Simulation summary

Q: What does r2SCAN give for one P atom captured by the Si monovacancy in cobalt disilicide (space group Fm-3m) (remark: not checked against measurements)?
A: The log10 of the vacancy concentration per host atom required to trap 50% of the P at 100 °C is -47.1, the log10 of the vacancy concentration per host atom required to trap 50% of the P at 400 °C is -26.0 and the log10 of the vacancy concentration per host atom required to trap 50% of the P at 800 °C is -16.2.

Q: What does r2SCAN+rVV10 on rescaled r2SCAN geometries give for one P atom captured by the Pt monovacancy in platinum dialuminide (space group Fm-3m) (remark: not checked against measurements; the lowest interstitial has a host atom off its site, which may take a high barrier to reach; in the undisturbed crystal it would dissolve less, bind to vacancies much more strongly and perhaps move faster)?
A: The log10 of the vacancy concentration per host atom required to trap 50% of the P at 100 °C is -35.7, the log10 of the vacancy concentration per host atom required to trap 50% of the P at 400 °C is -19.6 and the log10 of the vacancy concentration per host atom required to trap 50% of the P at 800 °C is -12.2.

Q: What does r2SCAN give for one P atom captured by the Al monovacancy in Al3Ru2 (space group I4/mmm) (the lowest of the inequivalent Al sites) (remark: not checked against measurements)?
A: The log10 of the vacancy concentration per host atom required to trap 50% of the P at 100 °C is -81.8, the log10 of the vacancy concentration per host atom required to trap 50% of the P at 400 °C is -45.7 and the log10 of the vacancy concentration per host atom required to trap 50% of the P at 800 °C is -29.0.

Task: estimate the r2SCAN result for one P atom captured by the Co monovacancy in cobalt monosilicide (space group P213) (remark: not checked against measurements).
Answer: log10 of the vacancy concentration per host atom required to trap 50% of the P at 100 °C -45.6, log10 of the vacancy concentration per host atom required to trap 50% of the P at 400 °C -25.2 and log10 of the vacancy concentration per host atom required to trap 50% of the P at 800 °C -15.8

Q: What does r2SCAN give for one P atom captured by the Al monovacancy in purple plague (space group Fm-3m) (remark: not checked against measurements; the lowest interstitial has a host atom off its site, which may take a high barrier to reach; in the undisturbed crystal it would dissolve less, bind to vacancies more strongly and perhaps move faster)?
A: The log10 of the vacancy concentration per host atom required to trap 50% of the P at 100 °C is -31.1, the log10 of the vacancy concentration per host atom required to trap 50% of the P at 400 °C is -17.0 and the log10 of the vacancy concentration per host atom required to trap 50% of the P at 800 °C is -10.5.

Task: estimate the r2SCAN result for one P atom captured by the Al monovacancy in rhodium aluminide (space group Pm-3m) (remark: not checked against measurements; the small cell strains the interstitial, raising its energy).
Answer: log10 of the vacancy concentration per host atom required to trap 50% of the P at 100 °C -69.3, log10 of the vacancy concentration per host atom required to trap 50% of the P at 400 °C -38.4 and log10 of the vacancy concentration per host atom required to trap 50% of the P at 800 °C -24.1